DFT results

r2SCAN gives Ni in the Σ = 5 (210) symmetric tilt boundary of fcc Al, tilt axis [001] (GB solute coverage = 1.12 atoms nm⁻²) (remark: this method missed its lab check) a most negative segregation energy among the sites, from the most stable site in bulk Al (negative = attractive) of -0.99 eV.
DD-PBE0 on HSE06 geometries predicts that the tantalum–zirconium complex (Ta_Hf–Zr_Hf) in o-hafnia (Pca2₁) (charge 0, spin 1/2, about C1 symmetry, nucleus: Hf with 7 O at 2.04 to 2.25 Å, 3.52 Å from the atom with the most spin) (remark: hardly checked against measurements for such a metal; the electron may be partly the host's own; the isotropic part lacks core polarization) has a Hf-177 isotropic HFCC of 10.4 MHz and a ¹⁷⁷Hf anisotropic hyperfine parameter b (A∥ = a + 2b) of -0.30 MHz.
ωB97X-D3(BJ) predicts that the gas-phase formation of W(PH₂)Br₄ and HBr from WBr₅ and PH₃ by protonolysis has a change in entropy from reactants to products at 298 K and 1 bar of -3.2 J/(mol K) and a ΣZPE(products) − ΣZPE(reactants) of -1.0 kJ/mol.
harmonic transition-state theory on RPBE//rev-vdW-DF2 gives Al(CH₃)₂ClF* → Al(CH₃)₂Cl* + F* over the clean Al-terminated D023-ZrAl₃(110) surface a log10(kf/s⁻¹) at 200 °C of 1.2, a log10(kf/s⁻¹) at 300 °C of 3.3, a log10(kf/s⁻¹) at 400 °C of 4.7 and a log10(k_rev/s⁻¹) at 300 °C, per site at unit coverages of 6.8.